Calculated properties

[HfCl2(OH)3(H2O)]⁻(aq) → [HfCl2(OH)3]⁻(aq) step (octahedral → TBP, both in the singlet state), equation balanced using liquid H2O | LC-ωPBE-D3(BJ)/SMD//B3LYP-D4 with no outer waters (remark: not checked against measurements) | change in standard Gibbs free energy at 25 °C: 18.3 kJ/mol
aqueous conversion of [Zr(NH2O)(OH)3(H2O)2] (distorted pentagonal bipyramidal, singlet, ligand bound by 1 O on N and 1 amine N) to [Zr(NH2O)(OH)3(H2O)] (trigonal prismatic, singlet, ligand bound by 1 O on N and 1 amine N), balanced by liquid water; ligand, in any protonation state: hydroxylamine | LC-ωPBE-D3(BJ)/SMD//B3LYP-D4 with no outer waters (remark: not checked against measurements) | change in standard Gibbs free energy at 25 °C: -8.2 kJ/mol
aqueous conversion of [VOF2(H2O)3] (distorted octahedral, doublet) to [VOF2(H2O)2] (trigonal bipyramidal, doublet), equation balanced using liquid H2O | ωB97M-V/SMD//B3LYP-D4 with no outer waters (remark: not checked against measurements) | change in standard Gibbs free energy at 25 °C: -7.9 kJ/mol
aqueous conversion of [Ni(C2H8N2)(OH)(H2O)3]⁺ (octahedral, triplet, ligand bound by 2 amine N) to [Ni(C2H8N2)(OH)(H2O)]⁺ (square planar, singlet, ligand bound by 2 amine N), balanced by liquid water; ligand, in any protonation state: ethylenediamine | ωB97M-V/SMD//B3LYP-D4 with no outer waters (remark: not checked against measurements) | change in standard Gibbs free energy at 25 °C: 39.5 kJ/mol
aqueous conversion of [TiO(H2PO4)(H2O)4]⁺ (distorted octahedral, singlet, ligand bound by 1 phosphoryl O, protonated at phosphoryl O ×2) to [TiO(H2PO4)(H2O)3]⁺ (square pyramidal, singlet, ligand bound by 1 phosphoryl O, protonated at phosphoryl O ×2), balanced by liquid water; ligand, in any protonation state: phosphate | r²SCAN-D4/SMD//B3LYP-D4 with no outer waters (remark: not checked against measurements) | change in standard Gibbs free energy at 25 °C: 8.1 kJ/mol
aqueous conversion of [Cu(C4H5NO4)(H2O)3] (octahedral, doublet, ligand bound by 1 amine N and 2 carboxyl O) to [Cu(C4H5NO4)(H2O)] (square planar, doublet, ligand bound by 1 amine N and 2 carboxyl O), balanced by liquid water; ligand, in any protonation state: iminodiacetate | ωB97M-V/SMD//B3LYP-D4 with no outer waters (remark: not checked against measurements) | change in standard Gibbs free energy at 25 °C: 2.8 kJ/mol
aqueous conversion of [RuO3(OH)2]²⁻ (trigonal bipyramidal, triplet) to [RuO3(OH)2]²⁻ (trigonal bipyramidal, singlet) | ωB97M-V/SMD//B3LYP-D4 with no outer waters (remark: not checked against measurements) | change in standard Gibbs free energy at 25 °C: 58.6 kJ/mol
aqueous conversion of [TiO(CH4N2O)(OH)2(H2O)2] (distorted octahedral, singlet, ligand bound by 1 carbonyl O) to [TiO(CH4N2O)(OH)2] (tetrahedral, singlet, ligand bound by 1 carbonyl O), balanced by liquid water; ligand, in any protonation state: urea | ωB97M-V/SMD//B3LYP-D4 with no outer waters (remark: not checked against measurements) | change in standard Gibbs free energy at 25 °C: -4.8 kJ/mol
the aqueous conversion of [Ce(C2O4)(OH)(H2O)4] (distorted capped trigonal prismatic, doublet, ligand bound by 2 carboxyl O) to [Ce(C2O4)(OH)(H2O)5] (dodecahedral, doublet, ligand bound by 2 carboxyl O), balanced by liquid water; ligand, in any protonation state: oxalate | r²SCAN-D4/SMD//B3LYP-D4 with no outer waters (remark: not checked against measurements; a structure keeps a stray imaginary mode; Ce's f orbital was held fixed, which can move it by several kJ/mol) | change in standard Gibbs free energy at 25 °C: 5.5 kJ/mol
the aqueous conversion of [Co(C4H5O6)(H2O)4]⁺ (octahedral, quartet, ligand bound by 1 alcohol OH and 1 carboxyl O, protonated at alcohol O, carboxyl O and coordinated alcohol O) to [Co(C4H5O6)(H2O)3]⁺ (octahedral, quartet, ligand bound by 2 alcohol OH and 1 carboxyl O, protonated at carboxyl O and coordinated alcohol O ×2), balanced by liquid water; ligand, in any protonation state: L-tartrate | PBE0-D3(BJ)/SMD//B3LYP-D4 with no outer waters (remark: not checked against measurements) | change in standard Gibbs free energy at 25 °C: 12.1 kJ/mol
aqueous conversion of [TiF3(OH)2]⁻ (trigonal bipyramidal, singlet) to [TiOF3(H2O)]⁻ (square pyramidal, singlet), equation balanced using liquid H2O | r²SCAN-D4/SMD//B3LYP-D4 with no outer waters (remark: not checked against measurements) | change in standard Gibbs free energy at 25 °C: 6.7 kJ/mol
the aqueous conversion of [Fe(C4H3O6)(H2O)3] (octahedral, sextet, ligand bound by 1 alcohol O and 2 carboxyl O, protonated at alcohol O) to [Fe(C4H4O6)(OH)(H2O)4] (octahedral, sextet, ligand bound by 1 carboxyl O, protonated at alcohol O ×2), balanced by liquid water; ligand, in any protonation state: L-tartrate | ωB97M-V/SMD//B3LYP-D4 with 12 explicit outer waters and a learned potential's vibrations (remark: not checked against measurements; unsure by about 10 kJ/mol) | change in standard Gibbs free energy at 25 °C: 15.0 kJ/mol
aqueous conversion of [Y(HO2)2(H2O)5]⁺ (capped square antiprismatic, singlet, ligand bound by 2 O and 2 OH, protonated at coordinated O ×2) to [Y(HO2)2(H2O)4]⁺ (dodecahedral, singlet, ligand bound by 2 O and 2 OH, protonated at coordinated O ×2), balanced by liquid water; ligand, in any protonation state: peroxide | ωB97M-V/SMD//B3LYP-D4 with 12 explicit outer waters and a learned potential's vibrations (remark: not checked against measurements; unsure by about 10 kJ/mol) | change in standard Gibbs free energy at 25 °C: 11.0 kJ/mol
aqueous conversion of [Bi(C2H3N3)(H2O)7]³⁺ (square antiprismatic, singlet, ligand bound by 1 ring N, protonated at ring N) to [Bi(C2H3N3)(H2O)8]³⁺ (capped square antiprismatic, singlet, ligand bound by 1 ring N, protonated at ring N), balanced by liquid water; ligand, in any protonation state: 1,2,4-triazole | PBE0-D3(BJ)/SMD//B3LYP-D4 with no outer waters (remark: not checked against measurements) | change in standard Gibbs free energy at 25 °C: 19.0 kJ/mol
the aqueous conversion of [FeF2(OH)(H2O)3] (distorted octahedral, sextet) to [FeF2(OH)(H2O)] (tetrahedral, sextet), balanced by liquid water | PBE0-D3(BJ)/SMD//B3LYP-D4 with no outer waters (remark: not checked against measurements) | change in standard Gibbs free energy at 25 °C: 1.5 kJ/mol
the aqueous conversion of [Cu(CH4N2S)(H2O)5]²⁺ (octahedral, doublet, ligand bound by 1 S) to [Cu(CH4N2S)(H2O)4]²⁺ (square pyramidal, doublet, ligand bound by 1 S), balanced by liquid water; ligand, in any protonation state: thiourea | ωB97M-V/SMD//B3LYP-D4 with 12 explicit outer waters and a learned potential's vibrations (remark: not checked against measurements; unsure by about 10 kJ/mol) | change in standard Gibbs free energy at 25 °C: 16.0 kJ/mol
the aqueous conversion of [CaCl(OH)(H2O)5] (distorted pentagonal bipyramidal, singlet) to [CaCl(OH)(H2O)4] (octahedral, singlet), balanced by liquid water | r²SCAN-D4/SMD//B3LYP-D4 with no outer waters (remark: not checked against measurements) | change in standard Gibbs free energy at 25 °C: -2.7 kJ/mol
aqueous conversion of [MoO2(H2PO4)(OH)(H2O)2] (distorted octahedral, singlet, ligand bound by 1 phosphoryl O, protonated at phosphoryl O ×2) to [MoO2(H2PO4)(OH)(H2O)] (octahedral, singlet, ligand bound by 2 phosphoryl O, protonated at phosphoryl O ×2), balanced by liquid water; ligand, in any protonation state: phosphate | r²SCAN-D4/SMD//B3LYP-D4 with no outer waters (remark: not checked against measurements) | change in standard Gibbs free energy at 25 °C: 4.6 kJ/mol
aqueous conversion of [Cd(HPO4)(H2O)5] (distorted octahedral, singlet, ligand bound by 1 phosphoryl O, protonated at phosphoryl O) to [Cd(HPO4)(H2O)6] (capped trigonal prismatic, singlet, ligand bound by 1 phosphoryl OH, protonated at coordinated phosphoryl O), balanced by liquid water; ligand, in any protonation state: phosphate | ωB97M-V/SMD//B3LYP-D4 with no outer waters (remark: not checked against measurements) | change in standard Gibbs free energy at 25 °C: 16.0 kJ/mol
aqueous conversion of [WOF3(H2O)2] (distorted octahedral, doublet) to [WOF3(H2O)] (square pyramidal, doublet), equation balanced using liquid H2O | r²SCAN-D4/SMD//B3LYP-D4 with no outer waters (remark: not checked against measurements) | change in standard Gibbs free energy at 25 °C: 18.8 kJ/mol
aqueous conversion of [RuO(NH3)(H2O)4]²⁺ (octahedral, triplet) to [Ru(NH3)(OH)2(H2O)3]²⁺ (octahedral, singlet), equation balanced using liquid H2O | r²SCAN-D4/SMD//B3LYP-D4 with no outer waters (remark: not checked against measurements) | change in standard Gibbs free energy at 25 °C: 24.7 kJ/mol
the aqueous conversion of [Pb(NH3)(OH)(H2O)2]⁺ (distorted seesaw, singlet) to [Pb(NH3)(OH)(H2O)]⁺ (trigonal pyramidal, singlet), balanced by liquid water | r²SCAN-D4/SMD//B3LYP-D4 with no outer waters (remark: not checked against measurements) | change in standard Gibbs free energy at 25 °C: 1.2 kJ/mol
aqueous conversion of [B(HPO4)(OH)2]⁻ (trigonal planar, singlet, ligand bound by 1 phosphoryl O, protonated at phosphoryl O) to [B(HPO4)(OH)2(H2O)]⁻ (tetrahedral, singlet, ligand bound by 1 phosphoryl O, protonated at phosphoryl O), balanced by liquid water; ligand, in any protonation state: phosphate | LC-ωPBE-D3(BJ)/SMD//B3LYP-D4 with no outer waters (remark: not checked against measurements) | change in standard Gibbs free energy at 25 °C: 31.5 kJ/mol
aqueous conversion of [Ru(HO2)2(OH)2(H2O)2] (octahedral, triplet, ligand bound by 2 O, protonated at O ×2) to [Ru(HO2)(O2)(OH)(H2O)2] (trigonal bipyramidal, singlet, ligand bound by 2 O, protonated at O), balanced by liquid water; ligand, in any protonation state: peroxide | ωB97M-V/SMD//B3LYP-D4 with no outer waters (remark: not checked against measurements) | change in standard Gibbs free energy at 25 °C: 19.5 kJ/mol